Calculated properties

monoclinic Cd₂HgSeTe₂ (space group Cm, #8) by r²SCAN => enthalpy of formation -0.49 eV atom⁻¹
TiMo3Si2C6 (space group P3m1) by r2SCAN+rVV10 (remark: doubtful: it includes the strain energy of another functional's geometry) => enthalpy of formation 0.14 eV atom⁻¹
tetragonal Al₃NP₂ (space group P-4m2, #115) by GGA-PBEsol => enthalpy of formation -0.66 eV atom⁻¹
Sc2O2IBr (space group C2/m) by r2SCAN+D3(BJ) => enthalpy of formation -3.04 eV atom⁻¹
rhombohedral Sc₃N₂ (scandium nitride) (space group R-3m, #166) by DFT-LDA => enthalpy of formation -1.94 eV atom⁻¹
orthorhombic intermetallic Ti₂Ir₂Rh₃Pt (space group Fmmm, #69) by r²SCAN => enthalpy of formation -0.77 eV atom⁻¹
orthorhombic ZrHfNiSi₃ (zirconium hafnium nickel silicide) (space group Amm2, #38) by WC (remark: doubtful: it includes the strain energy of another functional's geometry) => enthalpy of formation -0.56 eV atom⁻¹
NaIBr2 (space group P63/mmc) by WC => enthalpy of formation -0.97 eV atom⁻¹
rhombohedral BaCaBiAsO₆ (space group R3, #146) by GGA-PBEsol => enthalpy of formation -2.00 eV atom⁻¹
cubic intermetallic ScAuPb (space group F-43m, #216) by RPA@r2SCAN => enthalpy of formation -0.57 eV atom⁻¹
tetragonal intermetallic LaZn₂Al₂ (space group I4/mmm, #139) by SevenNet-0 (machine-learned potential) => enthalpy of formation -0.47 eV atom⁻¹
InAlAsSb (space group R3m) by r²SCAN => enthalpy of formation -0.31 eV atom⁻¹
tetragonal Sc₄BiSb₃S₄ (space group I4mm, #107) by r2SCAN+SOC => enthalpy of formation -1.36 eV atom⁻¹
tetragonal Pb₄CdSe₅ (lead cadmium selenide) (space group I4/m, #87) by DFT-LDA (remark: doubtful: it includes the strain energy of another functional's geometry) => enthalpy of formation -0.47 eV atom⁻¹
tetragonal intermetallic WRu₂In (space group P4/mmm, #123) by r2SCAN+D3(BJ)-ATM+SOC => enthalpy of formation -0.01 eV atom⁻¹
monoclinic LiCuIn₂TeSe₃ (space group Cm, #8) by GGA-PBEsol => enthalpy of formation -0.56 eV atom⁻¹
tetragonal intermetallic InPdAu₆ (space group I4/mmm, #139) by PET-OMat-S (machine-learned potential) => enthalpy of formation -0.15 eV atom⁻¹
hexagonal intermetallic NbAu₃ (space group P6₃/mmc, #194) by HSE (remark: doubtful: it includes the strain energy of another functional's geometry) => enthalpy of formation 0.08 eV atom⁻¹
trigonal In₃Ga₃S₃Te₂Se (space group P31m, #157) by rVV10 => enthalpy of formation -0.43 eV atom⁻¹
trigonal HfTi₃Si₂C₆ (space group P3m1, #156) by MACE-MPA-0 (machine-learned potential) => enthalpy of formation -0.11 eV atom⁻¹
rhombohedral MgScSe₂ (magnesium scandium selenide) (space group R-3m, #166) by HSE => enthalpy of formation -1.50 eV atom⁻¹
cubic intermetallic Nb₂VMo (space group F-43m, #216) by HSE (remark: doubtful: it includes the strain energy of another functional's geometry) => enthalpy of formation -0.01 eV atom⁻¹
rhombohedral intermetallic PtCuAl₄ (space group R-3m, #166) by optB86b-vdW => enthalpy of formation -0.54 eV atom⁻¹
tetragonal intermetallic Zr₂Sn (space group I4/mcm, #140) by DFT-LDA => enthalpy of formation -0.50 eV atom⁻¹